First-principles data

rVV10 run on In2SeS (P2/m) finished: shear modulus (Hill average) = 13.50 GPa, Young's modulus (Hill average) = 35.09 GPa, highest zone-centre vibration of the computed cell = 270.7 cm⁻¹, energy of mixing from InS and InSe in the R-3m structure = 2.782 meV/atom, Poisson's ratio (Hill average) = 0.300
PET-OMAD-S (machine-learned potential) run on MgZnSeTe (Cc) finished: shear modulus (Hill average) = 17.51 GPa, Young's modulus (Hill average) = 46.66 GPa, Poisson's ratio (Hill average) = 0.332, longitudinal speed of sound in a polycrystal = 3.930 km/s, transverse speed of sound in a polycrystal = 1.969 km/s, elastic Debye temperature = 218.6 K
SevenNet-0 (machine-learned potential) run on hafnium tantalum niobium carbide HfTaNbC₃ (Imm2) finished: shear modulus (Hill average) = 135.9 GPa, Young's modulus (Hill average) = 353.5 GPa, Poisson's ratio (Hill average) = 0.300, longitudinal speed of sound in a polycrystal = 6.412 km/s, transverse speed of sound in a polycrystal = 3.426 km/s, elastic Debye temperature = 502.3 K
PET-MAD-S 1.6 (machine-learned potential) run on Nb-V-Al compound NbVAl₆ (P4/mmm) finished: shear modulus (Hill average) = 100.8 GPa, Young's modulus (Hill average) = 238.5 GPa, elastic constant C11 = 234.4 GPa, elastic constant C12 = 101.9 GPa, elastic constant C13 = 45.17 GPa, elastic constant C33 = 273.8 GPa